We ran harmonic transition-state theory on optB88-vdW//rev-vdW-DF2 on the surface reaction BH2N(C(CH3)(NCH3))(CH3)(ads) → BHN(C(CH3)(NCH3))(CH3)(ads) + H(ads) on Ru(10-15) (remark: the same calculation in rev-vdW-DF2 missed its lab check on barriers; a lower, chelated state may have been missed) and found that its log₁₀ of the forward rate constant kf (s⁻¹) at 200 °C is 11.8, its log₁₀ of the forward rate constant kf (s⁻¹) at 300 °C is 12.0 and its log₁₀ of the forward rate constant kf (s⁻¹) at 400 °C is 12.2. When O_i-Sn_Si in alpha-quartz SiO2 in #154 (global-minimum configuration found for each charge state) is calculated with DD-r²SCAN (remark: not checked against measurements), the relaxation volume in charge state 0 is 26.0 Å3, the biaxial strain coefficient of the formation energy, (001) plane, tensile strain positive, charge state q = 0 is -78 meV/%, the minimum ∂E_form/∂ε over orientations, uniaxial tension along [100] with lateral relaxation, charge state 0 is -54 meV/% and the dE_f/dε for uniaxial stress ∥ [100] (ε > 0 in tension, q = 0, max. over orientations) is -18 meV/%. When Cr(CO)6 on clean monoclinic ZrO2(-111) (associative (non-dissociative) adsorption at 0.75 nm⁻²) is calculated with r²SCAN+rVV10, the net QTAIM charge of the adsorbate is -0.21 e and the vacuum energy level shift on adsorption is 0.55 eV. When the etch step (*NH)(*O)SiF2 + HF(g) + NH3(g) → (*NH)SiF3 + *OH + NH3(g) (HF breaking the Si-O back bond, with NH3 as the proton's relay; once the site has reacted with 1 HF) on amorphous Si2N2O with 1.7 × 10¹⁴ NH2/cm², 3.4 × 10¹⁴ OH/cm² and 3.4 × 10¹⁴ NH/cm² (at the Si (initially F 1.58/1.60 Å, O 1.62 Å, N 1.68 Å) where the 1.62 Å bond breaks, 1.18 nm² cell area) is calculated with RPBE//r²SCAN+rVV10 (remark: not checked against measurements; one patch of a glass that a learned potential made; one site of one small amorphous model; the surface is metastable, as it has a lower form), the reaction energy from separated reactants to separated products at the most favorable site found is -0.83 eV. When the reaction MoO2Cl2* + Si* → MoO2Cl* + SiCl* on Si-terminated Mo3Si(110) precovered with 11.8 O per nm² (1.35 nm² cell) is calculated with harmonic transition-state theory on r²SCAN+rVV10//rev-vdW-DF2 (remark: the same calculation in rev-vdW-DF2 missed its lab check on clean surfaces' barriers; the surface itself rearranges; the layer rearranges into a higher form than its reference, and a lower one may exist; it may split as it lands; the layer has a lower arrangement that the search missed; the barrier may be too high, as the path starts above the reactants' lowest state), the lg(kf/s⁻¹) at 200 °C, site-normalised, unit coverages is -29.7, the lg(kf/s⁻¹) at 300 °C, site-normalised, unit coverages is -22.2 and the lg(kf/s⁻¹) at 400 °C, site-normalised, unit coverages is -16.9. We ran HSE06 on B on N's site next to O on N's site in h-BN in P63/mmc (at the measured lattice, charge 0, spin 1/2, about C1 symmetry, nucleus: N with 3 B at 1.44 to 1.45 Å, 3.27 Å from the atom with the most spin, the higher in isotropic coupling's size of 2 such) and found that its p-projected spin magnetization within the atom's PAW sphere is 0.012 electrons. We ran HSE06 on an O-vacancy defect near the HfO2(100) (orthorhombic)/Al2O3 (amorphous) interface (in orthorhombic HfO2, 0.1 Å from interface 2, at a mixed 1Al/2Hf coordinated site) (remark: one site in one model; this method missed its lab check) and found that its defect charge transition energy (+2/0) above the valence band edge of orthorhombic HfO2 is 4.26 eV, its (+2/0) transition level below the conduction band minimum of orthorhombic HfO2 is 1.77 eV, its (+2/0) charge transition level above the VBM of amorphous Al2O3 is 3.76 eV and its Ec − E(+2/0), amorphous Al2O3 is 1.67 eV. When MoCl5(NiPr2)⁻(g) → MoCl5(g) + NiPr2⁻(g) is calculated with ωB97M-V//ωB97X-D3(BJ) (remark: not checked against measurements), the 0 K dissociation energy is 4.68 eV. We ran r2SCAN on Sb_C in NbC in #225 (element-rich limits at μi = μi(pure element) or where a vacancy formation energy reaches zero, other compounds neglected) (remark: not checked against measurements) and found that its Sb impurity formation energy in the Nb-rich limit, referenced to bulk Sb is 7.09 eV and its Sb impurity formation energy in the C-rich limit, referenced to bulk Sb is 7.16 eV. We ran r2SCAN on GaAs (F-43m) with Hf on 6.25% of the Ga sites (1.4×10²¹ cm⁻³) (periodic array of neutral dopants, at the undoped r2SCAN lattice, no spin-orbit coupling) (remark: not checked against measurements) and found that its ΔEV on doping (host-core aligned) is -0.220 eV, its retained spectral weight at the valence band maximum (VBM) is 89 %, its proportion of the VBM wavefunction residing on Hf is 5.6 %, its energy of the minority-spin valence band edge relative to the majority-spin edge is 0.019 eV, its energy shift of the bottom of the conduction band on doping, with the cores of the host atoms lined up is 0.125 eV and its Bloch spectral weight of the CB edge is 90 %. When Zn_Ti in Ti2AlN in #194 is calculated with r2SCAN (remark: not checked against measurements), the dissolution energy of Zn with elemental bulk Zn and Ti as reference states is 2.98 eV. We ran r²SCAN+rVV10 on an O atom (bonded to Ru, and to O and Hf of the surface) of intact adsorbed RuO4 on bare monoclinic-phase HfO2 (001) substrate (0.95 nm⁻² coverage) (remark: the surface is metastable, as it has a lower form; a bond of the surface opens) and found that its oxygen–ruthenium bond length is 1.94 Å, its adsorbate–surface O–O bond length is 1.43 Å, its distance from adsorbate O to the bonded surface Hf atom is 2.34 Å and its vertical offset Δz from the highest non-H atom of the pre-adsorption surface is 0.3 Å. When the band of the skeletal bend at CH bonded to two C and Ru (mixed with the bend of CH bonded to two C and Ru; skeletal bend at Ru bonded to 10 C; the higher in wavenumber of 2 such; one mode per cell) at the reacting site after the step RuCp2 → C10H9Ru* + H* (RuCp2 dissociates at a C-H bond of a ring) on Ir(111) with 0.25 ML of O in fcc hollows, (2×2) (cell area 1.0 nm²) is calculated with r²SCAN+rVV10 (remark: the product may have lower forms), the contribution of the assigned motion to the band is 49 %. We ran r2SCAN on a free-standing [110] NW (diameter 1.54 nm) of Nb in #229 (48 atoms per unit cell) (remark: not checked against measurements; magnetic here, unlike the bulk, perhaps spuriously) and found that its energy per atom relative to the bulk crystal at 0 K is 0.730 eV/atom and its surface excess energy based on nominal area at 0 K is 2.46 J/m². When the etch step (*Si)2(*SiCl)SiCl + HCl(g) → (*Si)(*SiCl)SiCl2 + *SiH (HCl breaking the Si-Si back bond; doped with As; As in place of a subsurface Si, two bonds from the site) on silicon (100) surface in the 2×1 reconstruction with one chlorine atom at each end of every dimer (1.18 nm² surface cell) is calculated with r²SCAN+rVV10 (remark: not checked against measurements; a state is metallic, and so sensitive to the k-mesh; for very heavy doping, and the dopant's effect is uncertain by about 0.1 eV; other bonds change too; the product probably lies well above its usual form), the E_rxn (product minus isolated reactants) is 0.84 eV. We ran HSE06 on oxygen vacancy with incorporated fluorine near the interface between amorphous Al2O3 and the amorphous SiO2 beneath it (depth in a-Al2O3 = 5.2 Å, relative to interface 1) (remark: one site in one model; shallow levels aren't counted; includes a wider rearrangement of the stack) and found that its preferred charge state for a Fermi level at the valence band top of amorphous Al2O3 is 1 e and its thermodynamically stable charge state for EF at the a-Al2O3 CBM is -1 e. We ran r²SCAN ΔSCF on an O atom (neighbours Zn at 1.87 Å (which has 3 O), Zn at 2.06 Å (4 O), In at 2.23 Å (5 O), In at 2.30 Å (5 O); 3.11 Å from the defect) at an O vacancy (charge +2; the missing O was bonded to 2 In and 2 Zn; nearest metals Zn at 2.3 Å, In at 2.3 Å, In at 2.4 Å, Zn at 2.9 Å and Zn at 3.2 Å) in amorphous oxide with a metal composition of In:Ga:Zn = 1:1:2 (remark: not checked against measurements; a learned potential made the glass; includes a lasting rearrangement of the glass; without the cell's charged background, about 0.2 eV higher per unit of positive charge) and found that its O 1s core-level binding energy shift relative to the O average in the defect-free film is 0.42 eV. When an ordered alloy with Si substituting for 1 of 8 As atoms in GaAs in #216 (neutral Ga8As7Si supercell, space group F-43m, (111)[11-2] shear, all other stress components relaxed) is calculated with r2SCAN, the shear stress (true) at 21% applied shear strain is 5.04 GPa, the shear stress (true) at 24.5% applied shear strain is 5.52 GPa, the shear stress (true) at 28% applied shear strain is 5.90 GPa, the shear stress (true) at 31.5% applied shear strain is 6.17 GPa, the shear stress (true) at 35% applied shear strain is 6.28 GPa and the shear stress (true) at 38.5% applied shear strain is 6.20 GPa. We ran rev-vdW-DF2//r²SCAN+rVV10 on the etch step (*Ge)SiCl3 + H2O(g) → *GeH + SiCl3(OH)(g) (H2O breaking the last Si-Ge back bond) on H-Ge(111) surface with each top Ge atom singly terminated (1.25 nm² surface cell) (remark: not checked against measurements) and found that its adsorption energy of the pre-reaction complex (negative if exothermic) is -0.19 eV, its ΔE_rxn with reactants and products at infinite separation is -0.30 eV, its ΔE (separated reactants → adsorbed products) is -0.62 eV and its desorption energy of the gas-phase product is 0.32 eV. We ran LAK on r²SCAN geometries on an O atom (bonded to 3 Ga; 3.26 Å from the defect) at an O vacancy holding one H (charge +1; as H on metal; the missing O was bonded to 1 In and 2 Ga; nearest metals Ga at 1.7 Å, In at 2.2 Å, Ga at 2.4 Å, In at 3.2 Å and Ga at 3.6 Å) in amorphous oxide of In and Ga in the atomic ratio 1:2 (remark: such values missed their lab check; a learned potential made the glass) and found that its ¹⁷O quadrupole coupling C_Q (eQV_zz/h) is 3.07 MHz. When an O atom (bonded to 2 Hf at 2.08 to 2.17 Å and 1 Zr at 2.12 Å; 2.7 Å from the defect's centre; 1.9 Å into the orthorhombic Hf0.5Zr0.5O2 from the interface) at an O vacancy with added 2 F (charge 0; at the interface) in a stack of (100)-oriented orthorhombic Hf0.5Zr0.5O2 on amorphous SiO2 is calculated with PBEsol ΔSCF on HSE06 geometries (remark: atoms' shifts narrowly missed their lab check; one small model of the interface; the alloy is an ordered stand-in), the oxygen 1s binding-energy shift relative to the mean line inside defect-free orthorhombic Hf0.5Zr0.5O2 is -0.02 eV, the O 1s shift, initial-state part, relative to the mean line inside the defect-free orthorhombic Hf0.5Zr0.5O2 is -0.08 eV and the final-state contribution to the O 1s core-level shift relative to the average line inside defect-free orthorhombic Hf0.5Zr0.5O2 is 0.06 eV. We ran optB86b-vdW on r²SCAN geometries on Pt diffusion via vacancies in Ti3SiC2 in #194 (substitutional on the Si site, paired with V_Si) (remark: the same calculation in r2SCAN missed its lab check) and found that its diffusion activation energy at constant vacancy concentration is 0.67 eV. We ran PBEsol on Y,V-codoped polar orthorhombic Hf0.5Zr0.5O2 (Pca2₁) with 9.38% Y and 9.38% V on the cation sites (relaxed lattice parameters and positions (zero stress), one Hf13Zr13Y3V3O64 SQS, no configurational averaging) (remark: not checked against measurements; the polar phase is strongly distorted) and found that its one third of the trace of the optical dielectric tensor is 5.51. We ran r2SCAN on H_i-Mg_Sc in cubic Sc2O3 in #206 (charge 0, on the Sc site with 6 O at 2.08 to 2.16 Å, atom: Mg with 1 H at 2.02 Å and 6 O at 2.05 to 2.19 Å, part of the defect) and found that its ground-state Bader charge of Mg is 1.69 e.